{"formula": "amorphous InGaZnO4", "case": "O atom (bonded to 1 In, 1 Ga and 1 Zn at 1.83 to 2.07 Å), defect-free, quenched sample 4", "xc": "r2SCAN with semicore states", "remark": "such values missed their lab check; a learned potential made the glass", "NQCC C_Q for ¹⁷O [MHz]": 4.71}